Computed values

RPBE gives monoclinic Sn3GeSi2N8 (#6) (remark: doubtful: it includes the strain energy of another functional's geometry) a ΔHf of 0.2 eV per atom. SCAN gives orthorhombic Zn2Cd2SSeTe2 (#25) (remark: doubtful: it includes the strain energy of another functional's geometry) a ΔHf of -0.6 eV per atom. TPSS predicts that CaZn2N2 (P-3m1) (remark: doubtful: it includes the strain energy of another functional's geometry) has a ΔHf of -0.4 eV per atom. SevenNet-0 (machine-learned potential) predicts that hexagonal BeLu2P2S (#187) has a ΔHf of -1.0 eV per atom. GGA-PBEsol gives orthorhombic TaW4Ti3 (#65) a ΔHf of 0.0 eV per atom. r²SCAN gives monoclinic YLuSi2O7 (#5) (remark: doubtful: it includes the strain energy of another functional's geometry) a ΔHf of -3.6 eV per atom. TPSS gives WNbCN (Pm) (remark: doubtful: it includes the strain energy of another functional's geometry) a ΔHf of -0.3 eV per atom. PET-OMat-S (machine-learned potential) predicts that monoclinic Al5Co2MnPtAu (#6) has a ΔHf of -0.5 eV per atom. MACE-MPA-0 (machine-learned potential) gives Au4Al5Ga3 (P-43m) a ΔHf of -0.4 eV per atom. SevenNet-l3i5+D3(BJ) (machine-learned potential) gives a freestanding sheet of LaTe2I2 a ΔHf of -1.1 eV per atom. PET-MAD-S 1.6+D3(BJ) (machine-learned potential) predicts that tetragonal Na2CaH2Cl2 (#123) has a ΔHf of -1.3 eV per atom. r2SCAN+D3(BJ) gives monoclinic ZrSSe (#11) a ΔHf of -1.7 eV per atom.